DFT results

1. In-Zn-O in the amorphous phase (In:Zn at. ratio 5:1), In atom (bonded to 4 O; 3.16 Å from the defect) at two interstitial H from a split H2 (charge 0; as one H on metal and a hydroxyl; the metals nearest to either H are In at 1.8 Å, Zn at 2.3 Å, Zn at 2.4 Å, In at 2.8 Å and In at 2.8 Å): r2SCAN (remark: such values missed their lab check, which had only other elements; a learned potential made the glass) ¹¹⁵In quadrupole coupling C_Q (eQV_zz/h) 297 MHz, η (EFG) 0.86